First-principles data

Q: What does r2SCAN give for orthorhombic SrMg2Au3 (space group Cmcm, No. 63)?
A: The theoretical E_gap is 0.00 eV.

Task: estimate the r2SCAN result for Sc4Pd5Pt4 (space group I4/m).
Answer: wavelength of the reflectance dip 530 nm and reflectance at the dip minimum 49 %

Task: estimate the r2SCAN result for orthorhombic ZrTaOs (space group Imma, No. 74).
Answer: free-carrier plasma energy without interband screening 4.07 eV, minimum unscreened plasma energy over polarizations 3.41 eV, lowest bulk plasmon energy 19.52 eV, solar absorptance at zero transmittance 42 %, visible light transmittance of a 10 nm film 17 % and spectral width of the hyperbolic regime 0.00 eV

Q: What does r2SCAN shifted to the HSE06 gap give for trigonal ordered Mg0.5Zn0.5MoN2 (space group P-3m1, No. 164)?
A: The long-wavelength refractive index is 3.31, the high-frequency dielectric constant is 11.0, the n at 589 nm is 3.69, the long-wavelength birefringence is 0.602, the Δn(589 nm) is 0.895 and the photon energy at which the direct absorption coefficient reaches 1 μm⁻¹ is 2.67 eV.

Q: What does r2SCAN shifted to the HSE06 gap give for orthorhombic Ca2ZnAsP (space group Cmc2_1, No. 36)?
A: The long-wavelength refractive index is 2.93, the high-frequency dielectric constant is 8.58, the n at 589 nm is 3.40, the long-wavelength birefringence is 0.049, the Δn(589 nm) is 0.120 and the photon energy at which the direct absorption coefficient reaches 1 μm⁻¹ is 1.94 eV.

Q: What does r2SCAN+rVV10 give for triclinic C25H24AgN8O3P (space group P1, No. 1)?
A: The mean atomic volume is 10.2 Å³/atom.

Q: What does r2SCAN give for cubic Ba4LaTa3O12 (space group Im-3m, No. 229)?
A: The mean atoms-in-molecules (AIM) charge on Ba is 1.57 e, the mean atoms-in-molecules (AIM) charge on La is 1.99 e, the mean atoms-in-molecules (AIM) charge on Ta is 2.75 e and the mean atoms-in-molecules (AIM) charge on O is -1.38 e.

Task: estimate the r2SCAN result for the Mössbauer signal from 99Ru nuclei in orthorhombic Nb3VRu2 (space group Cmmm, No. 65).
Answer: Ru isomer shift relative to Ru metal 0.08 mm/s, quadrupolar coupling constant at the Ru nucleus 0.26 mm/s, Ru-site Vzz 3.42 ×10²¹ V/m² and quadrupole asymmetry parameter for ruthenium 0.01